- (101)-oriented alpha-cristobalite SiO2 with 4.9 Q3 Si-OH surface sites per nm², gain peak (mostly the umbrella of CH3 bonded to C) in the infrared difference spectrum (after less before, reacting groups only, field normal to the surface, 20 cm-1 line width) of the step O-H* + SiMe3(NEt2) → O-SiMe2(NEt2)* + CH4, simulation cell of 1.6 nm²: r2SCAN+rVV10 (remark: not checked against measurements; the product may have lower forms) height-matched single-line IR intensity gained per simulation cell 21 km/mol